LAK on r²SCAN geometries run on a-InGaZnO4 at a low density of 4.75 g/cm³, O atom (bonded to 3 In and 1 Ga; 3.59 Å from the defect) at interstitial H (charge -1; as a hydroxyl; nearest metals In at 2.7 Å, In at 2.8 Å, In at 2.8 Å, Ga at 2.8 Å and Ga at 2.9 Å) (remark: such values missed their lab check; a learned potential made the glass; it may ionize in a larger cell; metals trap two of the electrons, and in HSE06 such forms are almost never as stable as charge +1; includes a lasting rearrangement of the glass; the sign means little, as η is near 1) finished: ¹⁷O quadrupole coupling C_Q (eQV_zz/h) = 0.76 MHz